[HSE06] tetragonal CaPd2GaGe(100) surface (P4/nmm), 6.2 Å film: calculated band gap = 0.00 eV
[r²SCAN+SOC] tetragonal YCu4Zn2(101) surface (I4/mmm), 3.9 Å film (remark: doubtful: it includes the strain energy of another functional's geometry): surface energy = 1.58 J/m²
[PBEsol] tetragonal V2MoO6(100) surface (P42/mnm), 4.7 Å film: density of states within about 0.2 eV of the Fermi level = 0.400 states/eV per atom
[PBEsol] tetragonal NiCr2Te4 (I41/amd): lattice constant a = 7.686 Å, lattice constant c = 10.87 Å
[mBEEF] CrB-type YGe(110) surface, 3.9 Å film (remark: doubtful: it includes the strain energy of another functional's geometry): surface energy = 1.57 J/m²
[r2SCAN] trigonal La3Te2S (P-3m1), neutral S monovacancy, 24-atom cell, from the pure elements: formation energy = 5.24 eV
[r2SCAN] monoclinic IrP2(010) surface (P21/c), 11.6 Å film: surface energy = 1.87 J/m²
[r2SCAN] BaMg5Au2 (Immm), (100) surface, 10.8 Å film: density of states within about 0.2 eV of the Fermi level = 0.577 states/eV per atom
[HSE06@PBE] pyrite-type RuS2 (Pa-3): calculated smallest direct gap = 1.936 eV [expt.: smallest direct gap 1.85 eV]
[WC] rhombohedral SrAl2As2 (R-3m), neutral native Al interstitial, 35-atom cell: calculated gap between filled and empty levels = 0.000 eV
[LDA] Ag3Te (P63/mmc), (0001) surface, 9.5 Å film: density of states within about 0.2 eV of the Fermi level = 0.245 states/eV per atom
[PET-OMAD-S (machine-learned potential)] tetragonal ordered HgSe0.125Te0.875 (P-42m), Sb atom occupying a Te lattice site (site 2 of 4), 1 in 14: substitution energy = 0.78 eV
[r²SCAN+SOC] rhombohedral HfTa2VC3 (R3m): density of states within about 0.4 eV of the Fermi level = 0.543 states/eV per atom
[HSE06] orthorhombic CsKMoOF5 (Imm2): formation energy = -2.76 eV per atom
[PBEsol] GaAl3P2As2 (P-4m2), neutral Al-on-Ga antisite, 32-atom cell, from the pure elements: formation energy = -0.36 eV
[MACE-MPA-0 (machine-learned potential)] tetragonal TaFePt2(100) surface (I4/mmm), 5.7 Å film: surface energy = 2.34 J/m²
[MACE-MPA-0 (machine-learned potential)] rhombohedral SnZnGe2O6 (R3), neutral Sn monovacancy, 40-atom cell, from the pure elements: formation energy = -3.35 eV
[HISS+SOC] tetragonal Co2ZrGe2 (I4/mmm): calculated band gap = 0.00 eV
[PBEsol] triclinic InGa6Sb7 (P1), Cd atom occupying a Ga lattice site (site 1 of 3), 1 in 12 (remark: doubtful): substitution energy = 0.50 eV
[PBEsol] SiC (P42/mnm): mean electron effective mass = 0.36 electron masses [expt.: SiC (alpha, wurtzite, P63mc): electron mass 0.6 m_e (300 K)]
[PET-OMat-S (machine-learned potential)] monoclinic Ta2CrS5Se (Cm), P atom occupying a Se lattice site, 1 in 4 (remark: doubtful: it includes the strain energy of another functional's geometry): substitution energy = 1.43 eV
[HSE06] orthorhombic ordered TiMo0.5W0.5Ag3Al3 (Fmmm): calculated band gap = 0.00 eV
[r2SCAN] tetragonal Sc2GaSn3(101) surface (I41/amd), 8.2 Å film: density of states within about 0.2 eV of the Fermi level = 0.581 states/eV per atom
[r²SCAN-L] HfNbAu (P4/nmm): density of states within about 0.4 eV of the Fermi level = 0.777 states/eV per atom